Calculated properties

Within optB86b-vdW, Kr (krypton) in Fm3̄m, no. 225 (at 4.5 GPa) is found to have a conduction-band effective mass of 0.36 mₑ. Experiment gives Kr (solid, Fm-3m) at ambient pressure an electron mass of 0.5 m_e (from Wannier series of methyl iodide impurity, impurity absorption spectra).

Within DFT-HSE06, MgCu₂SiSSe₃ in P1, no. 1 (P1 configuration, 50% heteroatomic pairs) is found to have an E_rel (reference: Cm ordering, 67% unlike pairs) of 14.56 meV/atom.

LaPtSbO₆ in P312, no. 149 was studied in DFT-HSE06, where its theoretical band-gap energy equals 4.12 eV.

TaCoNi in Cmcm, no. 63 was studied in DFT-r2SCAN, where its compression modulus equals 250 GPa.